Task: estimate the a study of an altermagnet's splitting in HSE06 (with r2SCAN's k-mesh correction) result for MnNiSe2 [#51] (remark: from a coarse k-mesh).
Answer: average altermagnetic spin splitting (HSE06) 0.170 eV

Q: What does a test of r2SCAN's magnetic order (no splitting calculated) give for K2NaMoF6 [Fm-3m]?
A: The average altermagnetic spin splitting (HSE06) is 0.000 eV.

Task: estimate the a test of r2SCAN+U's magnetic order (no splitting calculated) result for CoNaF3 [#14].
Answer: average altermagnetic spin splitting (HSE06) 0.000 eV

Q: What does HSE06 give for FeNaO2 [#46]?
A: The average altermagnetic spin splitting (HSE06) is 0.053 eV.

Task: estimate the a study of an altermagnet's splitting in HSE06 (with r2SCAN's k-mesh correction) result for MnCa2SbO6 [#14] (remark: from a coarse k-mesh).
Answer: average altermagnetic spin splitting (HSE06) 0.015 eV

Q: What does a test of r2SCAN's magnetic order (no splitting calculated) give for PdF3 [#148]?
A: The average altermagnetic spin splitting (HSE06) is 0.000 eV.

Q: What does a test of r2SCAN's magnetic order (no splitting calculated) give for CrLiSe2 [#58]?
A: The average altermagnetic spin splitting (HSE06) is 0.000 eV.

Task: estimate the a study of an altermagnet's splitting in HSE06 (with r2SCAN+U's k-mesh correction) result for CoCrO(AsO4) [C2/c] (remark: from a coarse k-mesh).
Answer: average altermagnetic spin splitting (HSE06) 0.079 eV

Task: estimate the a test of r2SCAN+U's magnetic order (no splitting calculated) result for Ta2NiBa3O9 [#164].
Answer: average altermagnetic spin splitting (HSE06) 0.000 eV

Task: estimate the a test of r2SCAN+U's magnetic order (no splitting calculated) result for MoBaO3 [#123].
Answer: average altermagnetic spin splitting (HSE06) 0.000 eV

Task: estimate the a study of an altermagnet's splitting in HSE06 (with r2SCAN+rVV10's k-mesh correction) result for Mn2TaK3As4 [#8].
Answer: average altermagnetic spin splitting (HSE06) 0.374 eV

Task: estimate the a test of r2SCAN+U's magnetic order (no splitting calculated) result for Fe2MnSb3O12 [#109].
Answer: average altermagnetic spin splitting (HSE06) 0.000 eV

Q: What does a study of an altermagnet's splitting in HSE06 (with r2SCAN+U+rVV10's k-mesh correction) give for TiBr2 [#227] (remark: from a coarse k-mesh)?
A: The average altermagnetic spin splitting (HSE06) is 0.028 eV.

Q: What does a test of r2SCAN+rVV10's magnetic order (no splitting calculated) give for Mn2SeS [#166]?
A: The average altermagnetic spin splitting (HSE06) is 0.000 eV.

Task: estimate the a test of r2SCAN+U's magnetic order (no splitting calculated) result for MnCaP2O7 [#2].
Answer: average altermagnetic spin splitting (HSE06) 0.000 eV

Task: estimate the a test of r2SCAN's magnetic order (no splitting calculated) result for BaNi2O2 [I41/amd].
Answer: average altermagnetic spin splitting (HSE06) 0.000 eV

Task: estimate the a test of r2SCAN+rVV10's magnetic order (no splitting calculated) result for WVCsCl7 [#131].
Answer: average altermagnetic spin splitting (HSE06) 0.000 eV

Q: What does a study of an altermagnet's splitting in HSE06 (with r2SCAN+U's k-mesh correction) give for YbCrO3 [Pnma]?
A: The average altermagnetic spin splitting (HSE06) is 0.018 eV.

Task: estimate the a test of r2SCAN's magnetic order (no splitting calculated) result for ReInSr2O6 [#14].
Answer: average altermagnetic spin splitting (HSE06) 0.000 eV

Task: estimate the a test of r2SCAN's magnetic order (no splitting calculated) result for Cu2PbF6 [#5].
Answer: average altermagnetic spin splitting (HSE06) 0.000 eV

Task: estimate the a study of an altermagnet's splitting in HSE06 (with r2SCAN's k-mesh correction) result for CoGeN2 [#33].
Answer: average altermagnetic spin splitting (HSE06) 0.027 eV

Q: What does a test of r2SCAN+U's magnetic order (no splitting calculated) give for BaNiO2 [I-42d]?
A: The average altermagnetic spin splitting (HSE06) is 0.000 eV.

Q: What does a test of r2SCAN+rVV10's magnetic order (no splitting calculated) give for CoK5O2Se [#123]?
A: The average altermagnetic spin splitting (HSE06) is 0.000 eV.

Q: What does a test of r2SCAN+rVV10's magnetic order (no splitting calculated) give for beta-ReCl4 [P2/c]?
A: The average altermagnetic spin splitting (HSE06) is 0.000 eV.

Task: estimate the a study of an altermagnet's splitting in HSE06 (with r2SCAN's k-mesh correction) result for CrMnLi2O4 [#15] (remark: from a coarse k-mesh).
Answer: average altermagnetic spin splitting (HSE06) 0.080 eV

Task: estimate the a study of an altermagnet's splitting in HSE06 (with r2SCAN+U's k-mesh correction) result for CoOF [Pmn21] (remark: from a coarse k-mesh).
Answer: average altermagnetic spin splitting (HSE06) 0.065 eV

Q: What does a test of r2SCAN+U's magnetic order (no splitting calculated) give for AlCo2LiO4 [#31]?
A: The average altermagnetic spin splitting (HSE06) is 0.000 eV.

Task: estimate the a test of r2SCAN+U's magnetic order (no splitting calculated) result for LiCoF4 [P21/c].
Answer: average altermagnetic spin splitting (HSE06) 0.000 eV

Task: estimate the a test of r2SCAN+U's magnetic order (no splitting calculated) result for NiU3O10 [P-1].
Answer: average altermagnetic spin splitting (HSE06) 0.000 eV

Task: estimate the a test of r2SCAN's magnetic order (no splitting calculated) result for RuMnBaH6 [#9].
Answer: average altermagnetic spin splitting (HSE06) 0.000 eV

Task: estimate the a test of r2SCAN's magnetic order (no splitting calculated) result for Fe2TlS3 [#63].
Answer: average altermagnetic spin splitting (HSE06) 0.000 eV

Task: estimate the a study of an altermagnet's splitting in HSE06 (with r2SCAN's k-mesh correction) result for CoF3 [C2221].
Answer: average altermagnetic spin splitting (HSE06) 0.045 eV